{"formula": "aqueous [NiCl4(H2O)2]²⁻", "case": "octahedral, triplet", "xc": "B3LYP-D4/C-PCM with 12 explicit outer waters", "remark": "a species may have a lower form", "mean bond length from Ni to Cl [Å]": 2.484, "mean bond length from Ni to water [Å]": 2.125, "number of hydrogen bonds donated to the outer waters": 4, "number of hydrogen bonds accepted from the outer waters": 13}
{"formula": "aqueous [NiCl(H2O)5]⁺", "case": "octahedral, triplet", "xc": "B3LYP-D4/C-PCM with 12 explicit outer waters", "mean bond length from Ni to Cl [Å]": 2.471, "mean bond length from Ni to water [Å]": 2.107, "number of hydrogen bonds donated to the outer waters": 9, "number of hydrogen bonds accepted from the outer waters": 8}